formula; space group; method; ΔHf [eV atom⁻¹]
OPdY₃; Pnma; r2SCAN; -1.66